First-principles data

## MgCu₄Sb [#216]
DFT-r2SCAN results
ΔE_f: 0.0 eV atom⁻¹

## PbSn4Te5 [I4/mmm], (110) surface
r2SCAN+rVV10 results
remark: about 0.7 eV more on a face of like energy
electron affinity χ from a semilocal functional: 3.74 eV
ionization potential (semilocal DFT): 3.96 eV

## BaGaN [P4/nmm]
DFT-r2SCAN results
ΔE_f: -0.6 eV atom⁻¹

## GdMn₂O₅ [#55]
r2SCAN+U results
magnetic moment per atom: 0.0 μB/atom

## Y5Zn2Bi [I4/mcm]
r2SCAN+rVV10 results
area fraction of {001} facets in the Wulff shape: 11.3 %

## Cu3TaTe4 [P-43m]
r2SCAN+rVV10 results
ρ: 7.12 g/cm³
formation energy with respect to competing phases: -70 meV atom⁻¹
crystal binding energy relative to isolated atoms: 4.14 eV atom⁻¹

## (112̄2)-oriented La₅Sb₃ surface [#193]
r2SCAN+rVV10 results
specific surface energy: 0.9 J m-2

## (100)-oriented TbFeSi₂ surface [#11], differently terminated
DFT-r2SCAN results
specific surface energy: 1.5 J m-2